DFT results

formula, symmetry, theory, remark, net magnetic moment μ [Bohr magnetons per atom]
magnesium silicide (Mg2Si), I4/mmm, DFT (PBE), -, 0.00
manganese arsenide (Mn2As), P4/nmm, r2SCAN+rVV10, -, 0.33
Na3TiCl6, P21/c, r2SCAN+U, the magnetic order is undecided, 0.10
intermetallic Ti3Fe4Pd2Ga3, P-3m1, r2SCAN meta-GGA, -, 0.00
intermetallic GdMg8Ag, P21/m, r2SCAN meta-GGA, the magnetic order is undecided, 0.00
1:2 ordered perovskite Ba3MgNb2O9, -, DFT (PBE), -, 0.00
Ag4CoO4, P42/nmc, r2SCAN meta-GGA, the magnetic order is undecided, 0.54
vanadium iron antimonide (VFeSb), P63/mmc, DFT (PBEsol), the magnetic order is undecided, 0.00
Zn2HfTiN4, Pc, HSE06 hybrid DFT, -, 0.00
Gd2Pt17, R-3m, DFT (PBE), -, 0.00
vacancy-ordered double perovskite Cs2HfI6, -, r2SCAN meta-GGA, -, 0.00
aluminum chromium oxide (Al2CrO4), I41/amd, r2SCAN+U, -, 0.00
intermetallic KZnBi, P63/mmc, DFT (PBE), -, 0.00
NaYSi2O4(OH)4, P21, r2SCAN+rVV10, -, 0.00
lithium magnesium iron fluoride (LiMgFeF6), Cmm2, r2SCAN+U, -, 0.00
Na2CdSn, F-43m, r2SCAN meta-GGA, -, 0.00
iron aluminum vanadium oxide (FeAl2VO6), R3, r2SCAN meta-GGA, -, 0.30
BaBi4O6Br2, I4/mmm, r2SCAN+rVV10, -, 0.00
EuClF, P4/nmm, r2SCAN+rVV10, the magnetic order is undecided, 2.33
sodium magnesium antimonide (NaMgSb), P63mc, r2SCAN meta-GGA, -, 0.00
hexagonal CsMgCl3, P63/mmc, DFT (PBE), -, 0.00
HgAlF5, Immm, r2SCAN meta-GGA, -, 0.00
spinel Ag2WO4, -, r2SCANh, -, 0.00
lutetium chromium fluoride (LuCrF5), P4/mmm, r2SCAN+U, -, 0.00